Calculated properties

Q: What does PET-OMAD-S (machine-learned potential) give for W4N3 in I4/mmm (at 4 GPa)?
A: The volume is 10.8 Å³ per atom.